DFT results

compound	symmetry	system	functional	result
CuBe2BS4	Pmc21	-	r2SCAN	electronic dielectric constant 6.18; minimum optical phonon frequency at q = 0 93 cm-1; frequency of the highest optical mode at the Γ point (LO–TO splitting included) 700 cm-1; mean infrared-active phonon frequency 552 cm-1
LuSbTe3	R-3m	temperature: 300	Boltzmann equation in r2SCAN+rVV10	r2SCAN BTE lattice thermal conductivity at 300 K, averaged over x, y and z 1.89 W/(m K); mean relative phonon linewidth at 300 K (BTE, r2SCAN) 2.30 %; proportion of κL due to wave-like phonon tunnelling at 300 K (Boltzmann equation, r2SCAN) 7.64 %